When SiO2 (amorphous) is measured, the ionisation energy is 9.4 eV. At the AM05 level, the (001) facet of moganite (SiO$_{2}$) (film thickness 10.3 Å) shows an IP of 6.65 eV.